| crystal | symmetry | method | result |
|---|---|---|---|
| monoclinic EuPS₃ | P2₁/c | DFT (r2SCAN) | mean on site force constant (Eu) 64 N/m; mean on site force constant (P) 383 N/m; mean on site force constant (S) 144 N/m |
| tetragonal PdSe | P4₂/m | DFT (r2SCAN) | mean on site force constant (Pd) 158 N/m; mean on site force constant (Se) 177 N/m |
| half-Heusler MnPtSn | F-43m | DFT (r2SCAN) | mean on site force constant (Mn) 88 N/m; mean on site force constant (Pt) 159 N/m; mean on site force constant (Sn) 136 N/m |
| hexagonal Br₃CdCs | P6₃/mmc | r²SCAN+rVV10 | mean on site force constant (Cs) 16 N/m; mean on site force constant (Cd) 80 N/m; mean on site force constant (Br) 49 N/m |
| trigonal AsGeTe₃ | P3̄1m | r²SCAN+rVV10 | mean on site force constant (Ge) 181 N/m; mean on site force constant (As) 59 N/m; mean on site force constant (Te) 81 N/m |
| orthorhombic BCrO₄Sn | Pnma | r²SCAN+U | mean on site force constant (Cr) 390 N/m; mean on site force constant (Sn) 159 N/m; mean on site force constant (B) 598 N/m; mean on site force constant (O) 313 N/m |
| monoclinic NdS₂ | P2₁/c | DFT (r2SCAN) | mean on site force constant (Nd) 125 N/m; mean on site force constant (S) 114 N/m |
| rhombohedral Al₃FeO₈Zn₂ | R3̄m | r²SCAN+U | mean on site force constant (Zn) 186 N/m; mean on site force constant (Fe) 304 N/m; mean on site force constant (Al) 314 N/m; mean on site force constant (O) 259 N/m |
| rhombohedral F₃In | R3̄c | DFT (r2SCAN) | mean on site force constant (In) 345 N/m; mean on site force constant (F) 124 N/m |
| KCaBr3 | Pnma | r²SCAN+rVV10 | mean on site force constant (K) 26 N/m; mean on site force constant (Ca) 84 N/m; mean on site force constant (Br) 45 N/m |
| triclinic C₆Ca₃FeMg₂O₁₈ | P1̄ | r²SCAN+U | mean on site force constant (Ca) 123 N/m; mean on site force constant (Mg) 159 N/m; mean on site force constant (Fe) 159 N/m; mean on site force constant (C) 909 N/m; mean on site force constant (O) 401 N/m |
| tetragonal GaInS₂ | I4/mcm | DFT (r2SCAN) | mean on site force constant (In) 57 N/m; mean on site force constant (Ga) 190 N/m; mean on site force constant (S) 128 N/m |
| monoclinic Ag₂Al₂S₃Te | C2 | DFT (r2SCAN) | mean on site force constant (Ag) 41 N/m; mean on site force constant (Al) 182 N/m; mean on site force constant (Te) 135 N/m; mean on site force constant (S) 145 N/m |
| tetragonal MnNaP | P4/nmm | DFT (r2SCAN) | mean on site force constant (Na) 35 N/m; mean on site force constant (Mn) 125 N/m; mean on site force constant (P) 118 N/m |
| MnSO4 | Pmn21 | r²SCAN+U | mean on site force constant (Mn) 120 N/m; mean on site force constant (S) 1233 N/m; mean on site force constant (O) 363 N/m |
| monoclinic O₃Pb₂ | P2₁/c | DFT (r2SCAN) | mean on site force constant (Pb) 203 N/m; mean on site force constant (O) 129 N/m |
| RbAlSiO4 | Pna21 | DFT (r2SCAN) | mean on site force constant (Rb) 31 N/m; mean on site force constant (Al) 486 N/m; mean on site force constant (Si) 776 N/m; mean on site force constant (O) 342 N/m |
| monoclinic InSbTe₃ | P2₁/m | r²SCAN+rVV10 | mean on site force constant (In) 68 N/m; mean on site force constant (Sb) 79 N/m; mean on site force constant (Te) 71 N/m |
| hexagonal Dy₃GaNiS₇ | P6₃ | DFT (r2SCAN) | mean on site force constant (Dy) 121 N/m; mean on site force constant (Ni) 89 N/m; mean on site force constant (Ga) 203 N/m; mean on site force constant (S) 126 N/m |
| tetragonal AlCoCuSe₄ | P4₁22 | DFT (r2SCAN) | mean on site force constant (Cu) 88 N/m; mean on site force constant (Co) 162 N/m; mean on site force constant (Al) 110 N/m; mean on site force constant (Se) 139 N/m |
| hexagonal AsCrTi | P6̄2m | DFT (r2SCAN) | mean on site force constant (Ti) 125 N/m; mean on site force constant (Cr) 162 N/m; mean on site force constant (As) 205 N/m |
| Na4P2S6 | C2/m | DFT (r2SCAN) | mean on site force constant (Na) 33 N/m; mean on site force constant (P) 380 N/m; mean on site force constant (S) 140 N/m |
| Ba2ZnAs2 | Ibam | r²SCAN+rVV10 | mean on site force constant (Ba) 62 N/m; mean on site force constant (Zn) 83 N/m; mean on site force constant (As) 79 N/m |
| LaV2Al20 | Fd-3m | DFT (r2SCAN) | mean on site force constant (La) 135 N/m; mean on site force constant (V) 227 N/m; mean on site force constant (Al) 105 N/m |
| monoclinic Ba₃Ge₂N₂ | P2₁/m | r²SCAN+rVV10 | mean on site force constant (Ba) 80 N/m; mean on site force constant (Ge) 150 N/m; mean on site force constant (N) 126 N/m |
| trigonal Ba₃Nb₂O₉V | P3̄m1 | r²SCAN+U | mean on site force constant (Ba) 110 N/m; mean on site force constant (Nb) 452 N/m; mean on site force constant (V) 232 N/m; mean on site force constant (O) 173 N/m |
| triclinic F₆InTi | P1̄ | r²SCAN+U | mean on site force constant (In) 338 N/m; mean on site force constant (Ti) 357 N/m; mean on site force constant (F) 118 N/m |
| rhombohedral C₂H₃O₃PPb | R3̄ | r²SCAN+rVV10 | mean on site force constant (Pb) 120 N/m; mean on site force constant (H) 220 N/m; mean on site force constant (C) 767 N/m; mean on site force constant (P) 928 N/m; mean on site force constant (O) 311 N/m |
| orthorhombic ClF₃KSb | Pbca | DFT (r2SCAN) | mean on site force constant (K) 35 N/m; mean on site force constant (Sb) 317 N/m; mean on site force constant (Cl) 35 N/m; mean on site force constant (F) 119 N/m |
| Zr3GaO | Cmcm | DFT (r2SCAN) | mean on site force constant (Zr) 169 N/m; mean on site force constant (Ga) 139 N/m; mean on site force constant (O) 139 N/m |
| orthorhombic GeS₄Sc₂ | Pnma | DFT (r2SCAN) | mean on site force constant (Sc) 137 N/m; mean on site force constant (Ge) 68 N/m; mean on site force constant (S) 111 N/m |
| rhombohedral Li₁₆N₈OTa₂ | R3̄ | DFT (r2SCAN) | mean on site force constant (Li) 82 N/m; mean on site force constant (Ta) 698 N/m; mean on site force constant (O) 137 N/m; mean on site force constant (N) 225 N/m |